{"formula": "Zr3GeSSe7", "case": "sheet", "xc": "DFT (PBEsol)", "mean nearest-neighbour distance [angstrom]": 2.555, "vertical height h between the lowest and highest atoms [angstrom]": 3.501, "a-axis lattice constant [angstrom]": 3.655, "lattice constant b [angstrom]": 12.92, "average of the 6 shortest interatomic distances from the Zr site [angstrom]": 2.660}
{"formula": "K2NiF4-type strontium orthostannate", "sg": "No. 139", "case": "+1% (001) biaxial strain, out-of-plane dimension fixed", "xc": "CHGNet 0.3.0 (machine-learned potential)", "E_strained − E_unstrained [meV per atom]": 1.990, "mean in-plane stress σ∥ (positive = tensile) [GPa]": 1.988}
{"formula": "CrHf4NbN6", "sg": "No. 164", "case": "uniaxial strain ∥ [0001]: -1.2%", "xc": "HSEsol", "net spin moment [μB/atom]": 0.17}
{"formula": "beta-indium(III) selenide", "xc": "DFT (LDA)", "remark": "doubtful", "mean density of states in a window of roughly ±0.2 eV centred on EF [states/eV per atom]": 0.128}
{"formula": "TiNbC2", "sg": "No. 123", "xc": "DFT (PBEsol)", "ΔHf [eV atom⁻¹]": -0.81}
{"formula": "Li4CaHgSn2", "sg": "No. 166", "xc": "DFT (PBE)", "density ρ [g/cm^3]": 4.997, "mean nearest-neighbour distance [angstrom]": 2.838, "a-axis lattice constant [angstrom]": 4.860, "c [angstrom]": 24.66, "average of the 8 shortest interatomic distances from the Hg site [angstrom]": 2.866}
{"formula": "MnP-type WP", "sg": "Pnma", "xc": "DFT (PBEsol)", "mean density of states in a window of roughly ±0.2 eV centred on EF [states/eV per atom]": 0.418}
{"formula": "YSc4N5", "sg": "C2/m", "case": "-2% biaxial strain in the (001) plane", "xc": "PBE0", "calculated E_gap [eV]": 1.48}
{"formula": "Bi3MnWO9", "sg": "P21", "xc": "DFT (r2SCAN)", "highest spin moment of any atom [Bohr magnetons]": 3.720}
{"formula": "Sr3ZnV2O9", "sg": "No. 164", "xc": "PBE+U", "a-axis lattice constant [angstrom]": 5.550, "c [angstrom]": 6.835}
{"formula": "Hf2VSe6", "case": "sheet, +2.4% biaxial strain in its plane", "xc": "DFT (PBEsol)", "mean nearest-neighbour distance [angstrom]": 2.585, "vertical height h between the lowest and highest atoms [angstrom]": 3.158, "minimum first-shell distance around Hf [angstrom]": 2.629, "longest Hf bond length in the first coordination shell [angstrom]": 2.694}
{"formula": "ScCd", "sg": "No. 221", "case": "lattice fixed to that of AuCd", "xc": "DFT (r2SCAN)", "mean density of states in a window of roughly ±0.2 eV centred on EF [states/eV per atom]": 0.916, "avg. Fermi velocity vF [10⁵ m/s]": 3.585}
{"formula": "hexagonal CsMgCl3", "sg": "P63/mmc", "case": "+0.5% biaxial strain in the (0001) plane", "xc": "PET-OMat-S+D3(BJ) (machine-learned potential)", "cell volume per atom [A^3/atom]": 28.4}
{"formula": "Mg2CdHg2Te5", "sg": "No. 119", "xc": "DFT (LDA)", "orientationally averaged effective hole mass (harmonic average) [m₀]": 0.149, "G_Hill [GPa]": 13.76, "VRH Young's modulus [GPa]": 37.31, "stiffness matrix element C11 [GPa]": 67.00, "stiffness matrix element C12 [GPa]": 26.54}
{"formula": "yttrium niobate", "sg": "No. 52", "case": "lattice fixed to that of BiNbO4", "xc": "DFT (PBEsol)", "mean nearest-neighbour distance [angstrom]": 1.957, "average of the 4 shortest interatomic distances from the Y site [angstrom]": 2.216}
{"formula": "Ru5Ir3Ag2", "sg": "No. 65", "xc": "PET-OMat-S (machine-learned potential)", "minimum optical phonon frequency ω_min at the Γ point (imaginary modes negative) [cm⁻¹]": 66.60}